{"compound": "a-SiO2 (4.1 OH/nm²)", "system": "(2,4-dimethylpentadienyl)(ethylcyclopentadienyl)ruthenium adsorbed on a full inhibitor layer of trimethoxy(propyl)silane (bound by Si(nPr)(OMe)3 + H* → SiC5H13O2* + CH4O; 2.8 per nm²), slab cell with a surface area of 1.45 nm²", "method": "rev-vdW-DF2//r2SCAN+rVV10", "remark": "not checked against measurements; one patch of a glass that a learned potential made; the slab has a lower form", "molecular adsorption energy (negative if bound) [eV]": -0.60}
{"compound": "bare Mo(110)", "system": "tricarbonyl(cycloheptatriene)molybdenum adsorbed on a full inhibitor layer of aniline (bound by aniline → C6H6N* + ½ H2; 2.6 per nm²), less one molecule per cell,, 1.54 nm² cell", "method": "r2SCAN+rVV10", "remark": "not checked against measurements; the adsorbed molecule has taken so much charge that it has all but reacted", "molecular adsorption energy (negative if bound) [eV]": -5.34}